crystal	space group	functional	lead of the lowest order, collinear or not, over parallel spins [meV per magnetic atom]
low-temperature phase BiMn	-	DFT (r2SCAN)	0.0
orthorhombic manganese iron oxide (MnFe<sub>2</sub>O<sub>4</sub>)	Imma, #74	r2SCAN+U	282
orthorhombic manganese oxide (Mn<sub>2</sub>O<sub>3</sub>)	Iba2, #45	r2SCAN+rVV10	79
rhombohedral LaCrO3	-	r2SCAN+U	68
tetragonal thorium manganese gallium germanide (ThMn<sub>2</sub>GaGe)	P4/nmm, #129	DFT (LDA)	89